Calculated properties

We ran DFT-PBEsol on ordered Sn$_{0.25}$Ge$_{0.75}$O$_2$ (Cmmm) (uniaxial strain ∥ [010]: +2.4%) and found that its longest center-to-vertex distance in the Ge coordination polyhedron is 2.021 Å and its mean ε$_{trans}$ is -0.194 %.
We ran PBE+U on CdZnVO$_4$ (cadmium zinc vanadium oxide) (P4$_3$22) and found that its formation energy from the elements is -1.9 eV/atom.
When intermetallic Pd$_3$In$_4$Sn (P4mm) is calculated with PET-OMat-S (machine-learned potential) (remark: doubtful: it includes the strain energy of another functional's geometry), the formation energy from the elements is -0.3 eV/atom.
We ran PBE0 on ZnSnAs$_2$ (zinc tin arsenide) (P$\bar{4}$m2) and found that its calculated direct band gap is 1.042 eV. As measured, ZnSnAs2 (chalcopyrite, I-42d) has a band gap of 0.73 eV (at Γ).
When TiTaNbSi$_3$ (titanium tantalum niobium silicide) (I4mm) is calculated with SevenNet-l3i5 (machine-learned potential) (remark: without LO-TO splitting), the maximum zone-center phonon frequency (no LO-TO splitting) is 415 cm^-1.
We ran DFT-PBE on NaZn$_2$Ta$_3$O$_{10}$ (sodium zinc tantalum oxide) (P4/mmm) (remark: without LO-TO splitting) and found that its maximum zone-center phonon frequency (no LO-TO splitting) is 882 cm^-1.
When Cd$_2$SbCl (R$\bar{3}$m) is calculated with DFT-PBE, the density of states within about 0.2 eV of the Fermi energy is 0.277 states/eV per atom and the average Fermi velocity is 6.792 10⁵ m/s.
We ran LDA (VWN) on KScTi$_2$O$_6$ (potassium scandium titanium oxide) (Fm$\bar{3}$m) and found that its harmonic average of the effective mass of holes over crystal directions is 1.115 mₑ.
We ran DFT-PBEsol on WMoAl10 (P312) (+2% biaxial strain in the (0001) plane) and found that its density of states within about 0.4 eV of the Fermi energy is 0.196 states/eV per atom, its strain energy is 10.25 meV atom⁻¹ and its mean in-plane stress σ$_∥$ (positive = tensile) is 5.187 GPa.
When an atomically thin sheet of ordered HfSe$_{0.75}$S$_{0.75}$Te$_{0.5}$ (keeping the Pt$_4$Se$_3$S$_3$Te$_2$ lattice) is calculated with DFT (LDA) (remark: doubtful), the work function φ is 5.4 eV.
When Nb$_7$MoN$_8$ (niobium molybdenum nitride) (Pmm2) is calculated with DFT-r2SCAN, the density of states within about 0.4 eV of the Fermi energy is 0.180 states/eV per atom.
When InAl2BN4 (Cm) is calculated with PET-MAD-S 1.6+D3(BJ) (machine-learned potential), the formation energy from the elements is -0.6 eV/atom.
We ran HSEsol on Li$_2$BiSbO$_6$ (P4/m) and found that its calculated direct band gap is 1.898 eV.
When Nb$_3$CB$_2$ (Amm2) is calculated with DFT-r2SCAN, the density of states within about 0.4 eV of the Fermi energy is 0.369 states/eV per atom.
When In4TeSe2S (P3m1) is calculated with PBE+D3(BJ), the formation energy from the elements is -0.4 eV/atom.
When RuGa3 (P42/mnm) is calculated with DFT (LDA), the harmonic average of the effective mass of holes over crystal directions is 0.268 mₑ.